Calculated properties

OsGa2 (Fddd), (001) surface, 6.5 Å film by HSE06 hybrid DFT → calculated VBM–CBM gap 0.00 eV
Zr₃Pd₄P₂As₂ (I4̄2m) by PBEsol+DMFT → calculated VBM–CBM gap 0.42 eV
BaInAs (Pnma) by r2SCAN+SOC → calculated VBM–CBM gap 0.00 eV
PdGeBi (C2/m), (100) slab, 13.1 Å film by HSE06 hybrid DFT → calculated VBM–CBM gap 0.00 eV
Mg2SeTe (P3m1), (11-20) surface, 11.0 Å film by HSE06 hybrid DFT → calculated VBM–CBM gap 3.28 eV
RhNi₃Si₂ (Pmc2₁), (010) slab, 13.8 Å film by DFT (PBEsol) → calculated VBM–CBM gap 0.00 eV
Hf3TiS2Se6 (C2) by HSE06+D3 → calculated VBM–CBM gap 0.83 eV
TiCr₂Te₆ (C2/m) by HISS → calculated VBM–CBM gap 0.00 eV
CrNiN₂ (I4̄2d), (110) slab, 6.1 Å film by r2SCAN meta-GGA (remark: doubtful) → calculated VBM–CBM gap 0.00 eV
Tl2MnSiSe4 (I-42m), (100) surface, 7.9 Å film by HISS (remark: not the ground state) → calculated VBM–CBM gap 1.52 eV
CoPd₄Al₅ (P4/mmm), (110) slab, 6.3 Å film by HISS → calculated VBM–CBM gap 0.00 eV
SrAu₂AgZn₂ (P3̄m1), (112̄0) slab, 8.9 Å film by HSE06 hybrid DFT → calculated VBM–CBM gap 0.00 eV
Ti2Ni3 (Cmcm), (001) surface, 6.4 Å film by r2SCAN meta-GGA → calculated VBM–CBM gap 0.00 eV
CsInBr₃ (P1̄), (001) slab, 8.7 Å film by HSE06 hybrid DFT → calculated VBM–CBM gap 3.77 eV
Ta₆Ru₅Rh, (100) film, about 12 Å thick ({110} on the underlying tetragonal axes), with Fe for the outermost Ru by HSE03 → calculated VBM–CBM gap 0.00 eV
BaAu2SnSb (I-4m2) by r2SCAN+D3(BJ)-ATM → calculated VBM–CBM gap 0.00 eV